formula	symmetry	case	functional	remark	segregation energy to the dislocation with E$_F$ at VBM + 0.16 eV, sign chosen so that positive means attraction [eV]	segregation energy to the dislocation with E$_F$ at VBM + 0.42 eV, sign chosen so that positive means attraction [eV]
Si	Fd$\bar{3}$m, No. 227	carbon interstitial at the extrinsic Frank partial, Burgers vector 1/3⟨111⟩, line along ⟨110⟩, fault plane (111), core structure: 5/7 ring, with every atom fourfold, one defect per 15.4 Å of line	r²SCAN	this method missed its lab check	2.61	2.61